[MEAM (force field)] AlCo3 in Pm-3m: energy of mixing from Al and Co in the Fm-3m structure = -338.6 meV/atom